amorphous Al2O3 with 7.2 OH per nm², reaction GeH4 → GeH3* + H* (with the H going to the surface's O), 1.11 nm² cell; ωB97M-V//r²SCAN+rVV10 (remark: not checked against measurements; one patch of a glass that a learned potential made; the slab has a lower form); ΔE, separated reactants → adsorbed products, annealed surface: 0.14 eV
Cl/Cu(100) with 3.9 Cl atoms nm⁻² adsorbed on the originally clean surface, removal of one surface atom as Cu(g), 1.01 nm² supercell; RPBE//r²SCAN+rVV10 (remark: not checked against measurements; an upper bound); ΔE$_{rem}$ (minimum over sites found, any ligands supplied by the surface): 3.15 eV